Calculated properties

Within r2SCAN, Ag2RhCa8(1 0 0) surface [C2/m, #12] (8.7 Å film) is found to have an avg. NN distance rNN of 2.947 Å, a vertical distance between the film's topmost and bottommost nuclei of 8.190 Å and a separation of the closest pair of atoms of 2.872 Å. Within r2SCAN, the (100) surface of CeCu2Si2 [I4/mmm] (4.0 Å film) is found to have an avg. NN distance rNN of 2.472 Å, a vertical distance between the film's topmost and bottommost nuclei of 2.079 Å and a separation of the closest pair of atoms of 2.348 Å. Within r2SCAN, ScLa2Te2S2(1 0 0) surface [I4/mmm, #139] (7.2 Å film) is found to have an avg. NN distance rNN of 2.741 Å, a vertical distance between the film's topmost and bottommost nuclei of 5.202 Å and a separation of the closest pair of atoms of 2.407 Å. Within r2SCAN, the (110) surface of Sr3CaZn2 [P4mm] (10.9 Å film) is found to have an avg. NN distance rNN of 3.169 Å, a vertical distance between the film's topmost and bottommost nuclei of 8.607 Å and a separation of the closest pair of atoms of 3.031 Å. CoHfSi(0 0 1) surface [Pnma, #62] (7.0 Å film) was studied in r2SCAN, where its avg. NN distance rNN equals 2.403 Å, its vertical distance between the film's topmost and bottommost nuclei equals 5.851 Å and its separation of the closest pair of atoms equals 2.253 Å. RuTaGe(11-20) surface [P-6m2, #187] (6.4 Å film) was studied in r2SCAN, where its avg. NN distance rNN equals 2.540 Å, its vertical distance between the film's topmost and bottommost nuclei equals 4.959 Å and its separation of the closest pair of atoms equals 2.397 Å. Within r2SCAN, PtNa2Te2(0 1 0) surface [Cmc2_1, #36] (11.4 Å film) is found to have an avg. NN distance rNN of 2.820 Å, a vertical distance between the film's topmost and bottommost nuclei of 11.28 Å and a separation of the closest pair of atoms of 2.633 Å. ZnCaBaP2(1 0 0) surface [Cmc2_1, #36] (6.3 Å film) was studied in HSE06, where its avg. NN distance rNN equals 2.601 Å, its vertical distance between the film's topmost and bottommost nuclei equals 4.498 Å and its separation of the closest pair of atoms equals 2.322 Å. Within r2SCAN, the (11-20) surface of Zn2STe [R3m] (4.0 Å film) is found to have an avg. NN distance rNN of 2.337 Å, a vertical distance between the film's topmost and bottommost nuclei of 2.853 Å and a separation of the closest pair of atoms of 2.254 Å. Co2Mo2W(1 0 0) surface [I4mm, #107] (10.8 Å film) was studied in r2SCAN, where its avg. NN distance rNN equals 2.512 Å, its vertical distance between the film's topmost and bottommost nuclei equals 9.377 Å and its separation of the closest pair of atoms equals 2.361 Å. Within HSE06, IrKS2(11-20) surface [P-3m1, #164] (14.7 Å film) is found to have an avg. NN distance rNN of 2.528 Å, a vertical distance between the film's topmost and bottommost nuclei of 14.23 Å and a separation of the closest pair of atoms of 2.243 Å. Within r2SCAN, Sn2Al2Sr3(1 0 0) surface [Immm, #71] (8.9 Å film) is found to have an avg. NN distance rNN of 2.983 Å, a vertical distance between the film's topmost and bottommost nuclei of 7.018 Å and a separation of the closest pair of atoms of 2.515 Å. In2CuNi2(10-10) surface [P-3m1, #164] (14.3 Å film) was studied in r2SCAN, where its avg. NN distance rNN equals 2.502 Å, its vertical distance between the film's topmost and bottommost nuclei equals 13.22 Å and its separation of the closest pair of atoms equals 2.413 Å. Within r2SCAN, the (110) surface of Cu3SbTe4 [Pmn21] (11.1 Å film) is found to have an avg. NN distance rNN of 2.554 Å, a vertical distance between the film's topmost and bottommost nuclei of 10.49 Å and a separation of the closest pair of atoms of 2.458 Å. Within r2SCAN, the (110) surface of Y8Al [I4/mmm] (22.1 Å film) is found to have an avg. NN distance rNN of 3.376 Å, a vertical distance between the film's topmost and bottommost nuclei of 19.98 Å and a separation of the closest pair of atoms of 3.290 Å. Within r2SCAN, the (010) surface of Au2ZnAl2 [Pmmn] (6.5 Å film) is found to have an avg. NN distance rNN of 2.574 Å, a vertical distance between the film's topmost and bottommost nuclei of 4.949 Å and a separation of the closest pair of atoms of 2.527 Å. IrFe5(0 1 0) surface [Cmmm, #65] (8.6 Å film) was studied in r2SCAN, where its avg. NN distance rNN equals 2.479 Å, its vertical distance between the film's topmost and bottommost nuclei equals 7.272 Å and its separation of the closest pair of atoms equals 2.473 Å. The (010) surface of HfTiMo2N4 [C2/m] (5.8 Å film) was studied in r2SCAN, where its avg. NN distance rNN equals 2.014 Å, its vertical distance between the film's topmost and bottommost nuclei equals 5.140 Å and its separation of the closest pair of atoms equals 1.933 Å. Cs2GeCl4Br2(1 0 0) surface [I4/mmm, #139] (11.1 Å film) was studied in HSE06, where its avg. NN distance rNN equals 2.643 Å, its vertical distance between the film's topmost and bottommost nuclei equals 10.79 Å and its separation of the closest pair of atoms equals 2.275 Å. A film with its surfaces parallel to the (10-10) planes of iron diboride (FeB2) (about 10 Å thick, with Mn for the outermost Fe) was studied in PBEsol, where its avg. NN distance rNN equals 1.827 Å, its height difference Δz between the highest and lowest atoms equals 7.772 Å and its first-neighbor distance from a substitutional site to the film's host atoms equals 2.014 Å. Within PBEsol, Ni5Co(1 1 0) surface [P4/mmm, #123] (6.9 Å film) is found to have an avg. NN distance rNN of 2.390 Å, a vertical distance between the film's topmost and bottommost nuclei of 5.097 Å and a separation of the closest pair of atoms of 2.364 Å. ordered HfSb0.25As0.25P0.5(11-20) surface [P-6m2, #187] (7.4 Å film) was studied in r2SCAN, where its avg. NN distance rNN equals 2.561 Å, its vertical distance between the film's topmost and bottommost nuclei equals 6.357 Å and its separation of the closest pair of atoms equals 2.470 Å. Within r2SCAN, PdMgSrGe2(1 0 0) surface [I-4m2, #119] (8.6 Å film) is found to have an avg. NN distance rNN of 2.667 Å, a vertical distance between the film's topmost and bottommost nuclei of 6.701 Å and a separation of the closest pair of atoms of 2.435 Å. The (001) surface of B-Ta2O5 [C2/c] (5.4 Å film) was studied in HSE06, where its avg. NN distance rNN equals 1.821 Å, its vertical distance between the film's topmost and bottommost nuclei equals 5.277 Å and its separation of the closest pair of atoms equals 1.728 Å. Within HSE06, GaKPo2(1 0 1) surface [I4/mcm, #140] (11.0 Å film) is found to have an avg. NN distance rNN of 2.904 Å, a vertical distance between the film's topmost and bottommost nuclei of 9.837 Å and a separation of the closest pair of atoms of 2.554 Å. NiAs-type niobium(II) sulfide(11-20) surface [P6_3/mmc, #194] (8.1 Å film) was studied in r2SCAN, where its avg. NN distance rNN equals 2.437 Å, its vertical distance between the film's topmost and bottommost nuclei equals 6.973 Å and its separation of the closest pair of atoms equals 2.338 Å. The (100) surface of Ti4Mo3 [C2/m] (9.5 Å film) was studied in r2SCAN, where its avg. NN distance rNN equals 2.622 Å, its vertical distance between the film's topmost and bottommost nuclei equals 8.564 Å and its separation of the closest pair of atoms equals 2.519 Å. The (110) surface of Sc2InAlN4 [P4mm] (8.9 Å film) was studied in HSE06, where its avg. NN distance rNN equals 2.092 Å, its vertical distance between the film's topmost and bottommost nuclei equals 6.920 Å and its separation of the closest pair of atoms equals 1.982 Å. Within r2SCAN, the (100) surface of NbMo4 [I4/m] (7.1 Å film) is found to have an avg. NN distance rNN of 2.627 Å, a vertical distance between the film's topmost and bottommost nuclei of 5.802 Å and a separation of the closest pair of atoms of 2.549 Å. The (11-20) surface of Ni2AuSn4 [R-3m] (8.4 Å film) was studied in r2SCAN, where its avg. NN distance rNN equals 2.582 Å, its vertical distance between the film's topmost and bottommost nuclei equals 6.735 Å and its separation of the closest pair of atoms equals 2.500 Å. A film with its surfaces parallel to the (110) planes of Pd4Nb5As4 (about 7 Å thick, with Ni for the outermost Pd) was studied in PBEsol, where its avg. NN distance rNN equals 2.412 Å, its height difference Δz between the highest and lowest atoms equals 5.964 Å and its first-neighbor distance from a substitutional site to the film's host atoms equals 2.198 Å. Ir2Fe(1 0 0) surface [C2/m, #12] (4.7 Å film) was studied in PBEsol (remark: not the ground state), where its avg. NN distance rNN equals 2.484 Å, its vertical distance between the film's topmost and bottommost nuclei equals 3.232 Å and its separation of the closest pair of atoms equals 2.462 Å.